| formula | symmetry | functional | shear modulus (Hill average) [GPa] | Young's modulus (Hill average) [GPa] | elastic constant C11 [GPa] | elastic constant C12 [GPa] | elastic constant C13 [GPa] | elastic constant C33 [GPa] |
|---|---|---|---|---|---|---|---|---|
| Zr8Au2GaPd | P422 | PET-OMat-S (machine-learned potential) | 21.51 | 60.69 | 154.1 | 101.6 | 84.46 | 171.1 |